DFT results

Task: estimate the r2SCAN+rVV10 result for C30H24CoN8O10 (P-1, No. 2).
Answer: bulk-to-shear modulus ratio 2.16, vl 5.21 km/s, shear wave velocity 2.79 km/s, vm 3.11 km/s, Debye temperature θD 441 K and minimum lattice thermal conductivity 1.4 W m-1 K-1